1. AlN(10-10) with Al-OH and N-H surface groups, one on each top Al and N atom, reaction O-H* + WF6 → O-WF5* + HF (first ligand exchange), cell cross-section 0.93 nm² parallel to the surface: r²SCAN+rVV10 H-F distance at the transition state (a bond that the reaction forms) 1.04 Å, W-O distance at the transition state (a bond that the reaction forms) 1.82 Å, O-H distance at the transition state (a bond that the reaction breaks) 1.33 Å, W-F distance at the transition state (a bond that the reaction breaks) 2.82 Å, lower bound on the transition state's imaginary frequency 56 cm-1